DFT results

DFT-r2SCAN predicts that CuNi$_{2}$TeO$_{6}$ (space group C2/m, No. 12) has a net spin moment of 0.00 μ_B/atom.
DFT-r2SCAN gives AgSbI$_{2}$F$_{6}$ (space group P2/m, No. 10) an E$_{form}$ of -1.77 eV atom⁻¹.
DFT-r2SCAN predicts that KCu$_{2}$F$_{5}$ (space group C2/c, No. 15) has a volume of 14.0 Å³ per atom.
DFT-r2SCAN predicts that YIrGa (space group P$\bar{6}$2m, No. 189) has a density ρ of 10.21 g/cc, a formation energy with respect to competing phases of 35 meV per atom, a cohesive energy of 5.60 eV atom⁻¹ and a DOS at E$_{F}$ of 0.61 per eV per atom.